Calculated properties

CsNaPbCl6 (P312) was studied in r²SCAN+rVV10, where its volume equals 34.8 Å³/atom. Within r2SCAN, NaFeIO6 (P312) is found to have a nearest neighbours (I–O) of 1.89 Å, a nearest neighbours (Fe–O) of 1.90 Å and a nearest neighbours (Na–O) of 2.43 Å. Within r2SCAN, InPd3Zr2 (P-3m1) is found to have a mean Bader basin volume (Zr) of 13.8 Å³, a mean Bader basin volume (Pd) of 21.1 Å³ and a mean Bader basin volume (In) of 18.8 Å³. Ag2LaBaSb2 (P-3m1) was studied in r²SCAN+rVV10, where its nearest neighbours (Ag–Sb) equals 2.76 Å, its nearest neighbours (La–Ag) equals 3.31 Å and its nearest neighbours (Ba–Sb) equals 3.59 Å. Within r²SCAN+rVV10, Li2PaSe3 (Immm) is found to have a volume of 22.9 Å³/atom. Within r²SCAN+rVV10, ordered RbBr0.25Cl0.75 (Cmmm) is found to have a nearest neighbours (Rb–Cl) of 3.26 Å and a nearest neighbours (Rb–Br) of 3.37 Å. Sc6PtSe2 (P-62m) was studied in r2SCAN, where its plasma frequency equals 2.23 eV, its rms Fermi velocity equals 1.92 ×10⁵ m/s, its resistivity times mean free path equals 21.8 ×10⁻¹⁶ Ω m², its lowest plasma frequency equals 1.35 eV, its highest plasma frequency equals 3.35 eV and its resistivity times mean free path along best axis equals 10.3 ×10⁻¹⁶ Ω m². Cu3Ge (I4/mmm) was studied in r2SCAN, where its resistivity times mean free path along worst axis equals 11.5 ×10⁻¹⁶ Ω m². Y5SiBi2 (Pnma) was studied in r²SCAN+rVV10, where its net spin moment (with spin-orbit coupling) equals 1.04 μB per formula unit. PbTcI6 (C2/m) was studied in r²SCAN+rVV10, where its mean spins with what they induce (Tc) equals 3 μB. Y3ErNa4Se8 (R-3m) was studied in r²SCAN+rVV10, where its electron density of states mass equals 1.1 m_e, its effective density of conduction states at 300 K equals 2.7e+19 per cm³, its distance to the next conduction band equals 0.01 eV, its hole mass equals 0.78 m_e, its hole density of states mass equals 1.5 m_e and its effective density of valence states at 300 K equals 4.6e+19 per cm³. C10H18O4 (P2_1/c) was studied in HSE06, where its calculated least direct gap equals 6.97 eV and its calculated band gap with spin-orbit coupling equals 6.97 eV. Within r2SCAN, Ag2Ca2Ge (C2/m) is found to have a calculated band gap of 0.00 eV. CrGaAg2F8 (Cmmm) was studied in r²SCAN+U, where its magnetic moment equals 0.25 μB/atom. Within r2SCAN, Sn3PtIr2Y3 (P-62m) is found to have a volume of 21.2 Å³/atom. Within r²SCAN+rVV10, Ag4FrCl7 (Immm) is found to have a resistivity times mean free path along worst axis of 842 ×10⁻¹⁶ Ω m² and a spin polarisation of current of -39 %.